Calculated properties

[MACE-MPA-0 (machine-learned potential)] CFTS (Fmm2, no. 42), +1.12% [010]/[100] shear strain: E_strain = 0.111 meV atom⁻¹, shear component of the stress tensor = 0.157 GPa
[GGA-PBE] CdZn2S3 (Imm2), +0.5% biaxial strain in the (100) plane: E_strain = 0.302 meV atom⁻¹, average of the two in-plane principal stresses (tension taken as positive) = 0.588 GPa
[PET-OMat-S (machine-learned potential)] Sn4Pd (Ccce, no. 68), under biaxial strain of -2.25% in the (100) plane: E_strain = 7.505 meV atom⁻¹, average of the two in-plane principal stresses (tension taken as positive) = -2.147 GPa
[PBE+D4] In2SeS (P-3m1), -4.5% biaxial strain in the (0001) plane: E_strain = 32.05 meV atom⁻¹, average of the two in-plane principal stresses (tension taken as positive) = -4.435 GPa